Task: estimate the r2SCAN result for B substituting for Al in AlN (No. 225) (1 out of 16).
Answer: substitution energy E<sub>sub</sub> 3.6 eV

Q: What does r2SCAN+rVV10 give for As substituting for Ge in Sr<sub>4</sub>GeTeI<sub>2</sub> (No. 10) (1 out of 4)?
A: The substitution energy E<sub>sub</sub> is -1.7 eV.